SCAN+rVV10 gives Zn3Cd5S8 (space group Pm, no. 6) a me* of 0.16 m0. LAK gives Mg4SeO3 (space group Pm-3m, no. 221) a me* of 0.30 m0. MS1 gives KLi2ScSb2 (space group C2/m, no. 12) (remark: doubtful) a me* of 0.83 m0. SCAN predicts that GeAsF5 (space group P1, no. 1) has a me* of 1.36 m0. r2SCAN+D3(BJ)-ATM predicts that CuIn2Se3Cl (space group Cm, no. 8) has a me* of 0.16 m0. DFT-r2SCAN predicts that Mg2Hg2Se3S (space group Pm, no. 6) has a me* of 0.14 m0. DFT (LDA) gives In2Al2SSe3 (space group Pm, no. 6) a me* of 0.24 m0. HSEsol predicts that In2AlNP2 (space group Imm2, no. 44) has a me* of 0.12 m0. MVS predicts that SrAu2SnS4 (space group I222, no. 23) has a me* of 0.39 m0. rev-vdW-DF2 gives Al3GaTeSeS2 (space group Cm, no. 8) (remark: doubtful) a me* of 0.46 m0. DFT-PBEsol gives CaZnO2 (space group Pnma, no. 62) a me* of 0.33 m0. DFT-r2SCAN gives Sn2Ge2RuP4 (space group P1, no. 1) a me* of 0.21 m0. DFT-HSE06 gives NaMg2AlSe2S2 (space group Fmm2) a me* of 0.26 m0. DFT (LDA) gives CsNaMgO2 (space group C2/c, no. 15) a me* of 0.32 m0. LAK gives MgGaAlS3Se (space group P1, no. 1) a me* of 0.34 m0. DFT-PBEsol gives Zn2PBr (space group I-42d) a me* of 0.15 m0. DFT-r2SCAN gives CdSnCl6 (space group R-3, no. 148) a me* of 0.51 m0. DFT-PBEsol gives AuAlS2 (space group P42/m, no. 84) a me* of 0.51 m0. r2SCAN+D3(BJ) gives YSc2N3 (space group Cmcm, no. 63) a me* of 0.40 m0. rSCAN predicts that HfSnO4 (space group I41/amd, no. 141) has a me* of 0.39 m0. DFT-r2SCAN gives Ca3HfTi2Ir3Ga3 (space group Imm2, no. 44) (remark: doubtful) a me* of 0.97 m0. DFT-PBEsol predicts that B5PAs3Sb (space group R3m, no. 160) has a me* of 0.32 m0. DFT-PBEsol predicts that SnGe2SiSeS7 (space group P1) has a me* of 0.65 m0. vdW-DF3-opt2 predicts that Rb2HgGeSe4 (space group I-42m, no. 121) has a me* of 0.46 m0. HISS gives an ultrathin sheet of YSI (space group Pmmn, no. 59) (2 layers thick) (remark: doubtful) a me* of 0.53 m0. WC predicts that CsTlO2 (space group R-3m, no. 166) has a me* of 0.28 m0. rVV10 gives an ultrathin sheet of Sb4STe5 (space group Cm, no. 8) (1 layer thick) a me* of 0.11 m0. AK13 predicts that Mg5SSe4 (space group I-4) has a me* of 0.33 m0. DFT-PBEsol predicts that MgPbSe2 (space group R3m, no. 160) has a me* of 0.33 m0. DFT-PBEsol predicts that Ca2NF (space group Fd-3m, no. 227) has a me* of 0.44 m0. TASK predicts that MgAgP (space group F-43m, no. 216) has a me* of 0.12 m0. DFT (LDA) gives an ultrathin sheet of Bi3InSb2Te9 (space group Cm, no. 8) (2 layers thick) (remark: doubtful) a me* of 0.49 m0.